Task: estimate the LAK on r²SCAN geometries result for an O atom (bonded to 3 In and 1 Zn at 1.90 to 2.45 Å) in amorphous InGaZnO4 quenched at 3 K/ps (defect-free, quenched sample 7) (remark: such values missed their lab check; a learned potential made the glass).
Answer: quadrupole coupling C_Q of ¹⁷O 2.59 MHz